Calculated properties

crystal; theory; remark; result
gas-phase reaction ZnCl(OtBu) → ZnCl(OH) + Me2C=CH2; PBE0-D3(BJ); not checked against measurements; "single-step enthalpy barrier at 298 K 235.3 kJ/mol; activation entropy ΔS‡ at T = 298 K and p = 1 bar for a single step 10 J/(mol K)"
CoSi2(110) slab with one W atom substituted at the Si site 1.9 Å below its Co/Si-terminated surface; BEEF-vdW on rescaled rev-vdW-DF2 geometries; the same calculation in rev-vdW-DF2 missed its lab check on pure metals; "E_sub (W replacing Si, solid W and Si as references) 0.88 eV; solute segregation energy (zero at the corresponding site 3.8 Å deep, negative where this site is more stable) -0.21 eV"